DFT results

r²SCAN+rVV10 gives a neutral iron-on-aluminum antisite defect (Fe_Al) in Ti2FeIr2PdAl2 [P-4m2, no. 115] (relative to the pure elements, supercell of 32 atoms) (remark: doubtful: it includes the strain energy of another functional's geometry) a defect formation energy of 1.72 eV. HSE06 gives a (100)-oriented MgNb2Ir2 surface [P4/mbm, no. 127] (15.3 Å thick) (remark: doubtful: it includes the strain energy of another functional's geometry) a γ_surf of 2.71 J/m². r2SCAN gives Sr3Lu4O9 [R3, no. 146] an a of 5.861 Å and a length of lattice vector c of 24.70 Å. MACE-MPA-0+D3(BJ) (machine-learned potential) predicts that La2TaNbO8 [Cm, no. 8] has a V/N of 13.8 A^3/atom. r2SCAN predicts that WNi8 [I4/mmm] has a V/N of 11.0 A^3/atom. HSEsol gives a (001)-oriented Hf3N4 surface [C2/m, no. 12] (5.4 Å thick) an ionisation energy of 5.59 eV. HSE06 gives a (010)-oriented CdZn3Se2Te2 surface [Cm, no. 8] (4.2 Å thick) an ionisation energy of 6.35 eV. TASK gives a (110)-oriented La3Ni4Si2 surface [C2/m, no. 12] (14.9 Å thick) a vacuum work function of 2.90 eV.